Within r²SCAN and HSE06, Gd2Si2O7 (P21/c) is found to have a static ε_r of 13.